Compound & Symmetry & Case & Theory & Remark & Fermi contact term of the ¹¹⁹Sn hyperfine interaction [MHz] & Axial hyperfine parameter b(¹¹⁹Sn) in A∥ = a + 2b [MHz] \\
\hline
rutile SnO2 & P42/mnm & vacancy of Sn, charge -2, spin 1, about Ci symmetry, nucleus: Sn with 6 O at 2.04 to 2.07 Å, 3.96 Å from the atom with the most spin, mean of 2 alike & PBEsol on HSE06 geometries & this charge is never the stable one; the isotropic part lacks core polarization & 15.5 & -0.23 \\